Computed values

r2SCAN gives tetragonal HgTl2ClF in I-4m2 a Γ-point frequency of the computational cell's topmost phonon branch of 205.4 cm⁻¹.

PET-OMat-S+D3(BJ) (machine-learned potential) gives monoclinic HfCl2I2 in P2/c a Γ-point frequency of the computational cell's topmost phonon branch of 289.9 cm⁻¹.

LDA gives AgCuIn2Se2S2 in P1 a Γ-point frequency of the computational cell's topmost phonon branch of 314.3 cm⁻¹.

r2SCAN predicts that cubic Sc3SnC in Pm-3m has a Γ-point frequency of the computational cell's topmost phonon branch of 531.5 cm⁻¹, a polycrystalline Poisson's ratio ν (Hill average) of 0.179, a polycrystalline longitudinal sound velocity of 6.876 km s⁻¹, a transverse wave speed c_T in a polycrystalline solid of 4.299 km s⁻¹ and a Debye temperature Θ_D from the average sound velocity of 532.1 K.

PBEsol0 predicts that tetragonal ordered K0.5Rb0.5MgBi in P4mm has a Γ-point frequency of the computational cell's topmost phonon branch of 258.2 cm⁻¹ and an alloy formation enthalpy from the P4/nmm parent compounds RbMgBi and KMgBi of 2.055 meV per atom.

SevenNet-0 (machine-learned potential) gives orthorhombic SnO2 (tin dioxide) in Pnma a Γ-point frequency of the computational cell's topmost phonon branch of 587.5 cm⁻¹.

r2SCAN predicts that monoclinic ordered Sr0.75Ca1.25As in C2 has a Γ-point frequency of the computational cell's topmost phonon branch of 226.0 cm⁻¹ and an alloy formation enthalpy from the I4/mmm parent compounds Sr2As and Ca2As of 44.79 meV per atom.

r2SCAN gives Cs2Rb2Li2BiSb in Pm a Γ-point frequency of the computational cell's topmost phonon branch of 430.1 cm⁻¹ and an alloy formation enthalpy from the P21/m parent compounds CsRbLiSb and CsRbLiBi of 0.204 meV per atom.

PBEsol gives trigonal LiScTe2 in P-3m1 a Γ-point frequency of the computational cell's topmost phonon branch of 314.4 cm⁻¹.

PET-OMat-S (machine-learned potential) gives orthorhombic ScZrCo2 in Cmmm a Γ-point frequency of the computational cell's topmost phonon branch of 273.4 cm⁻¹.

HSE06+D3(BJ) predicts that triclinic BiSBr (bismuth sulfobromide) in P-1 has a Γ-point frequency of the computational cell's topmost phonon branch of 300.3 cm⁻¹.

PET-OMAD-S (machine-learned potential) gives Na2MgZnSbAs in Pmm2 a Γ-point frequency of the computational cell's topmost phonon branch of 261.3 cm⁻¹.

HSE06 predicts that monoclinic AgCoS2 in C2/m has a Γ-point frequency of the computational cell's topmost phonon branch of 439.7 cm⁻¹.

r2SCAN gives cubic SrF2 in Fm-3m a Γ-point frequency of the computational cell's topmost phonon branch of 355.3 cm⁻¹.

SevenNet-0 (machine-learned potential) gives Mg2NbPb in C2/m a Γ-point frequency of the computational cell's topmost phonon branch of 258.0 cm⁻¹.

PET-MAD-S 1.6 (machine-learned potential) predicts that monoclinic Hf2TiTe3H6 in Cm has a Γ-point frequency of the computational cell's topmost phonon branch of 1286 cm⁻¹ and an alloy formation enthalpy from the R3m parent compounds HfTeH2 and TiTeH2 of -1.100 meV per atom.

r2SCAN gives triclinic Bi3SbNb4O16 in P1 a Γ-point frequency of the computational cell's topmost phonon branch of 892.7 cm⁻¹ and an alloy formation enthalpy from the P-1 parent compounds BiNbO4 and SbNbO4 of -1.726 meV per atom.

r2SCAN gives MgAgAs-type LuNiSb a Γ-point frequency of the computational cell's topmost phonon branch of 189.5 cm⁻¹.

r2SCAN+D3(BJ) predicts that cubic FrCsKLaI6 in F-43m has a Γ-point frequency of the computational cell's topmost phonon branch of 156.2 cm⁻¹.

SevenNet-0 (machine-learned potential) predicts that monoclinic Nb4NiRu in P2/m (remark: doubtful: it relaxed to a cell whose proportions differ from the given one's by over 8%) has a Γ-point frequency of the computational cell's topmost phonon branch of 201.2 cm⁻¹.

MACE-MPA-0 (machine-learned potential) predicts that K5ClI4 in Immm has a Γ-point frequency of the computational cell's topmost phonon branch of 148.7 cm⁻¹.

MACE-MPA-0+D3(BJ) (machine-learned potential) predicts that monoclinic CuAgN2C2O2 in C2/m (remark: doubtful: it relaxed to a cell whose proportions differ from the given one's by over 8%) has a Γ-point frequency of the computational cell's topmost phonon branch of 2084 cm⁻¹ and an alloy formation enthalpy from the Cmcm parent compounds AgNCO and CuNCO of -2.017 meV per atom.

r2SCAN gives tetragonal Cs2CaCl4 in I4/mmm a Γ-point frequency of the computational cell's topmost phonon branch of 281.3 cm⁻¹.

r2SCAN gives trigonal Cs6OS2 in P-3m1 a Γ-point frequency of the computational cell's topmost phonon branch of 241.7 cm⁻¹.

HSE06 predicts that orthorhombic FeRuPt4 in Cmmm (remark: doubtful) has a Γ-point frequency of the computational cell's topmost phonon branch of 250.9 cm⁻¹.

HSE06 gives monoclinic ordered Ba0.5Sr2.5OS2 in Cm a Γ-point frequency of the computational cell's topmost phonon branch of 337.3 cm⁻¹ and an alloy formation enthalpy from the P-3m1 parent compounds Ba3OS2 and Sr3OS2 of 2.600 meV per atom.

PBEsol predicts that tetragonal Rb2NiO2 in I4/mmm has a Γ-point frequency of the computational cell's topmost phonon branch of 836.2 cm⁻¹ and a maximum spin magnetic moment on a single atom of 1.209 μ_B.

PET-OMat-S (machine-learned potential) predicts that tetragonal ordered Ba0.5Sr0.5CaSb in I4mm has a Γ-point frequency of the computational cell's topmost phonon branch of 218.7 cm⁻¹ and an alloy formation enthalpy from the I4/mmm parent compounds SrCaSb and BaCaSb of 6.871 meV per atom.

PBEsol predicts that orthorhombic RbLi2Bi in Pmmn (lattice fixed to that of CsLi2Bi) (remark: doubtful: differences from other cells or methods may come from unequal k-meshes, smearings or other settings) has a Γ-point frequency of the computational cell's topmost phonon branch of 371.1 cm⁻¹.

MACE-MPA-0 (machine-learned potential) gives tetragonal NiPdZn2As2 in P-4m2 a Γ-point frequency of the computational cell's topmost phonon branch of 191.0 cm⁻¹.

r2SCAN gives La3YO6 in Cm a Γ-point frequency of the computational cell's topmost phonon branch of 546.5 cm⁻¹ and an alloy formation enthalpy from the P-3m1 parent compounds La2O3 and Y2O3 of 19.90 meV per atom.

r2SCAN gives rhombohedral CuAl4GaO8 in R3m a Γ-point frequency of the computational cell's topmost phonon branch of 800.9 cm⁻¹ and an alloy formation enthalpy from the F-43m parent compounds CuGa5O8 and CuAl5O8 of 14.66 meV per atom.